Computed values

HSE06 on r²SCAN geometries gives the perfect screw dislocation in GaP (space group F-43m) (Burgers vector 1/2⟨110⟩, line along ⟨110⟩, lowest core structure found, dipole array with cores 19 Å apart) (remark: this method missed its lab check) an E$_{HOMO}$ − E$_{VBM}$(bulk), with bulk E$_g$ = 2.23 eV of 0.28 eV and an E$_{LUMO}$ − E$_{VBM}$(bulk) (bulk E$_g$ = 2.23 eV) of 1.94 eV.

ωB97M-V//ωB97X-D3(BJ) gives the gas-phase dissociative ionization e⁻ + AlMe(Me-amd) → Al(Me-amd) + CH3⁺ + 2 e⁻ (Me-amd: N,N'-dimethylacetamidinato) (remark: not checked against measurements) a thermochemical threshold at 0 K of 11.64 eV.

optB88-vdW on rev-vdW-DF2 geometries predicts that an ordered monolayer of the thiol C4H10S (R-SH → RS* + ½ H2, R = butyl) on bare Ir(111) (remark: not checked against measurements; a thicker slab probably binds a little more strongly; a small difference, which magnifies errors) has a ΔE$_{rxn}$ per additional molecule for a coverage change from 3.93 to 4.49 nm⁻² (exothermic if negative) of -1.6 eV and a ΔE$_{rxn}$ per additional molecule for a coverage change from 4.49 to 5.24 nm⁻² (exothermic if negative) of -1.4 eV.

r²SCAN+rVV10 gives the reaction Mo(NtBu)2(NMe2)2 → Mo(NtBu)2(NMe2)* + NMe2* (Mo(NtBu)2(NMe2)2 = bis(tert-butylimido)bis(dimethylamido)molybdenum) at a full inhibitor layer of acetylacetone (enol) (bound by Hacac → C5H7O2* + ½ H2; 3.4 per nm²), less one molecule per cell, on clean TiN (100) facet (1.78 nm² surface unit cell) (remark: an unconfirmed saddle) a Bader atomic charge of the Ti atom taking part in the reaction, at the transition state of 1.95 e, a Bader atomic charge of the Mo atom taking part in the reaction, at the transition state of 2.05 e and a Bader atomic charge of the N atom taking part in the reaction, at the transition state of -1.14 e.